1. MoTa in Imma, no. 74: r²SCAN+SOC formation energy -0.2 eV per atom
2. CdHg₃SeTe₃ in Amm2, no. 38: PBEsol+D3(BJ) lowest optical phonon at the zone centre (negative if imaginary) 11.05 cm⁻¹